Simulation summary

Nb2Ni2GeSi [P4mm]
functional: r2SCAN meta-GGA
density of states within about 0.4 eV of the Fermi level: 0.678 states/eV per atom

Sc4PtCu2Al [R-3m], nickel at the copper position, 1 in every 8 substituted
functional: DFT (PBEsol)
density of states within about 0.4 eV of the Fermi level: 0.671 states/eV per atom

Hf2Pt2Se5Te3 [Pm], antimony at the selenium position (site 3 of 5), 1 in every 10 substituted
functional: HSE06+D3(BJ)
density of states within about 0.4 eV of the Fermi level: 0.168 states/eV per atom

ZrAu6Ag [C2/m]
functional: r2SCAN+SOC
density of states within about 0.4 eV of the Fermi level: 0.383 states/eV per atom

In2Sb2Te5S [Cm]
functional: r2SCAN+D3(BJ)
density of states within about 0.4 eV of the Fermi level: 0.134 states/eV per atom
energy of mixing from InSbS3 and InSbTe3 in the P3m1 structure: 7.311 meV/atom

Ba2In5Al3 [P-4m2]
functional: r2SCAN+SOC
density of states within about 0.4 eV of the Fermi level: 0.259 states/eV per atom

fcc Pt
functional: DFT (PBEsol)
density of states within about 0.4 eV of the Fermi level: 1.527 states/eV per atom

TiRhPdCu [Pmmm], zirconium at the titanium position, 1 in every 8 substituted
functional: optPBE-vdW
density of states within about 0.4 eV of the Fermi level: 0.428 states/eV per atom